Calculated properties

Calculations on the recoil ejection of SiF from the surface of H-passivated Si(111) (one H per top-layer Si) after substitution of F for H at 2.6 nm⁻² (surface-normal impulse toward the vacuum on all of SiF, linked to the slab by 3 Si–Si bonds, its Si located 1.62 Å below the uppermost atom, 1.15 nm² cell at 0 K) with PBEsol on r2SCAN geometries (remark: the same calculation in r2SCAN missed its lab check on differences between elements' cohesive energies) yield a frozen-atom removal energy (to take neutral SiF far away with every atom frozen) of 6.09 eV.